DFT results

PBEsol run on Pt2Mo in Immm, (1 1 0) slab, 13.5 Å film finished: electronic density of states near the Fermi level (within about 0.2 eV) = 0.721 states/eV per atom
r²SCAN+D3(BJ) run on Sn2VSe6 in C2/m finished: electronic density of states near the Fermi level (within about 0.2 eV) = 0.326 states/eV per atom, near-EF spin polarization = 72.44 %, largest local spin magnetic moment μ_spin = 1.448 Bohr magnetons